Calculated properties

According to r2SCAN meta-GGA, a W-for-Mo substitution in Ta₆NbMo (Cmmm, no. 65) (site fraction 1/4) has a density of states N(E) averaged over approximately E_F ± 0.4 eV of 1.196 states/eV per atom.

At the MS0 level, Co₄Ni₆CuRu (I4/mmm, no. 139) shows a density of states N(E) averaged over approximately E_F ± 0.4 eV of 0.757 states/eV per atom, a spin polarization near the Fermi level of -35.87 % and a maximum local spin moment of 1.984 Bohr magnetons.

At the r2SCAN meta-GGA level, a Hf-for-Zr substitution in ZrRh₃Zn₂ (P3̄m1, no. 164) (site fraction 1/6) shows a lattice constant a of 4.367 angstrom, a lattice parameter c of 10.65 angstrom, an average distance from the impurity site to the 14 nearest atoms of 2.858 angstrom and a change in average atomic volume of -0.169 %.

According to rev-vdW-DF2, a neutral Zn vacancy (4-fold site) in Sr2Ag4Zn3In (P-4m2) (30-atom cell) has a density of states N(E) averaged over approximately E_F ± 0.4 eV of 0.472 states/eV per atom.

At the r2SCAN meta-GGA level, the (001) surface of RbKS (Pnma) (9.4 Å film) shows an electron affinity χ of 0.79 eV.

At the HSE12s+SOC level, the (10-10) surface of ReO3 (P6/mmm) (12.3 Å film) shows a density of states N(E) averaged over approximately E_F ± 0.2 eV of 0.161 states/eV per atom.

According to WC, Fe substituting for V (10-fold site) in SrV3O7 (Pmmn) (16.7% Fe) (remark: doubtful: the moment doesn't fit the electron count, so bands are partly filled on this k-mesh) has a total magnetization of the cell of 8.564 Bohr magnetons and a maximum local spin moment of 3.643 Bohr magnetons.

At the DFT (PBEsol) level, Ti₃WRu₂ (P4/mmm, no. 123) shows a density of states N(E) averaged over approximately E_F ± 0.2 eV of 0.569 states/eV per atom, a shear modulus (VRH average) of 100.6 GPa, a VRH-averaged elastic modulus E of 262.7 GPa, a single-crystal elastic constant C11 of 375.4 GPa, a single-crystal elastic constant C12 of 160.2 GPa and a single-crystal elastic constant C13 of 144.3 GPa.

At the r2SCAN meta-GGA level, ZnAl₃ (P4/mmm, no. 123) shows a density of states N(E) averaged over approximately E_F ± 0.2 eV of 0.371 states/eV per atom.

According to DFT (PBEsol), an Ir-for-Al substitution in w-aluminium nitride (site fraction 1/24) has a ΔE_sub of 7.48 eV.

According to r2SCAN+rVV10, TaW₂MoSe₈ (P6̄m2, no. 187) has a lattice constant a of 3.342 angstrom and a lattice parameter c of 26.09 angstrom.

According to HSE06 hybrid DFT, the (101̄0) surface of La₃FeAl₃Si₂ (P6̄2m, no. 189) (6.1 Å thick layer) (remark: doubtful: it includes the strain energy of another functional's geometry) has a surface energy σ of 0.79 J/m^2.

According to r2SCAN meta-GGA, a Hg-for-B substitution (site 3 of 3) in BeB₂C₂ (Pmmn, no. 59) (site fraction 1/16) has a ΔE_sub of 8.56 eV.

According to WC, Mo₃GeSi₅ (Imm2, no. 44) has a density of states N(E) averaged over approximately E_F ± 0.2 eV of 0.087 states/eV per atom.

At the HSE06 hybrid DFT level, GaAl₂N₂P (P3m1, no. 156) shows a calculated energy band gap of 0.00 eV.

At the r2SCAN meta-GGA level, ordered Hf₀.₅Zr₀.₅GeO₄ (Imm2, no. 44) shows a volume of 11.0 Å³/atom.

At the r2SCAN meta-GGA level, a Sn-for-Cu substitution in Ir₄Cu₃O₁₂ (Im3̄, no. 204) (site fraction 1/6) (remark: doubtful) shows a ΔE_sub of -1.64 eV.

According to r2SCAN meta-GGA, the (110) surface of TiRu₃RhAl₃ (P4mm, no. 99) (6.4 Å thick layer) has a mean nearest-neighbour distance of 2.549 angstrom, a film thickness measured between the outermost atomic centers of 4.314 angstrom and a smallest interatomic separation of 2.530 angstrom.

At the r2SCAN meta-GGA level, the (100) surface of InAl4PSb4 (I-4) (14.4 Å film) shows a mean nearest-neighbour distance of 2.574 angstrom, a film thickness measured between the outermost atomic centers of 13.76 angstrom and a smallest interatomic separation of 2.391 angstrom.

At the HISS level, the neutral Ba vacancy in barium yttrium oxide (Fd3̄m, no. 227) (28 atoms per supercell) shows a calculated widest DOS gap near the Fermi level E_F of 3.140 eV, a calculated E_gap (HOMO-LUMO) of 1.710 eV, a total magnetization of the cell of 2 Bohr magnetons and a maximum local spin moment of 0.511 Bohr magnetons.

According to HSE06 hybrid DFT, the (100) surface of potassium cuprate(III) (Cmcm, no. 63) (6.7 Å thick layer) has an ionization energy of 5.06 eV.

According to vdW-DF3-opt2, In₃Ga₂ScN₆ (Pmm2, no. 25) (remark: doubtful: it includes the strain energy of another functional's geometry) has a mixing energy relative to Ga₅ScN₆ and In₅ScN₆ in the Pmm2 structure of 21.99 meV per atom.

According to r2SCAN+rVV10, Sr2AgAuBi2 (P-4m2) has a volume of 29.8 Å³/atom.

At the DFT (PBEsol) level, Nb₂WMo₈ (C2/m, no. 12) shows a volume of 15.7 Å³/atom.

At the SOGGA level, ZrCoGe (Pnma, no. 62) (remark: doubtful: it includes the strain energy of another functional's geometry) shows a formation energy of -0.82 eV per atom.

According to DFT (PBEsol), the neutral B vacancy in GaAlBN₃ (Cc, no. 9) (36 atoms per supercell) (remark: doubtful: the cell, or its vacuum, may be too small for this result) has a total magnetization of the cell of 1 Bohr magnetons and a maximum local spin moment of 0.314 Bohr magnetons.

According to HSE06 hybrid DFT, a film, in (112̄0) orientation, of CdInPSe (thickness ≈ 8 Å, indices referred to the ordered cell) has a calculated direct band gap of 2.142 eV.

At the HSE06 hybrid DFT level, the neutral Al vacancy (site 3 of 3) in Ga₄Al₃P₃As₄ (Imm2, no. 44) (28 atoms per supercell) shows a calculated widest DOS gap near the Fermi level E_F of 1.431 eV and a calculated E_gap (HOMO-LUMO) of 0.000 eV.

According to EAM (force field), CoPt₂Ni₂ (R3m, no. 160) (remark: without LO-TO splitting) has a maximum zone-center phonon frequency (no LO-TO splitting) of 293 cm^-1.

According to r2SCAN meta-GGA, a neutral Ag-on-Y antisite (site 1 of 2) in NaY2AgSe4 (P2/m) (32-atom cell) has a calculated widest DOS gap near the Fermi level E_F of 1.644 eV and a calculated E_gap (HOMO-LUMO) of 0.000 eV.

At the r2SCAN meta-GGA level, the (100) surface of Cs₃Ag₂Cl₃Br₂ (I4/mmm, no. 139) (5.1 Å thick layer) shows an ionization energy of 5.67 eV.

At the r2SCAN meta-GGA level, a Fe-for-Mn substitution in WMn₄Al (F4̄3m, no. 216) (site fraction 1/16) (remark: doubtful: it includes the strain energy of another functional's geometry) shows a ΔE_sub of -0.11 eV.